Simulation summary

## diamond cubic Si (Fd-3m), H on Si's site, charge +1, H relaxed off the site, like an interstitial beside a vacancy, no free-carrier scattering, 1e20 defects/cm³
PBEsol (partly with r²SCAN force constants) + T-matrix and Boltzmann transport results
remark: the same calculation in r2SCAN missed its lab check on dopants that give free carriers; from a small supercell, whose images affect the defect strongly; rough, as an atom is too loosely held to be harmonic; sensitive to a small gap between the defect's levels
decrease in the lattice contribution to the thermal conductivity at 300 K: 77 %
excess thermal resistivity at 300 K: 26 m K/kW

## freestanding (10$\bar{1}$0)-oriented film of wurtzite ZnO (P63mc, 6 cation layers thick), 2×1 cell, with 1 H2O taken up on each face per 34 Å² cell
r²SCAN on r²SCAN+rVV10 geometries results
remark: the same calculation in r2SCAN+rVV10 missed its lab check
surface energy per unit area (mean of both faces, relative to the crystal and free H2O at 0 K): 0.5 J m⁻²
[E(slab + n H$_{2}$O) − E(bare slab) − n E(H$_{2}$O)]/n: -1.263 eV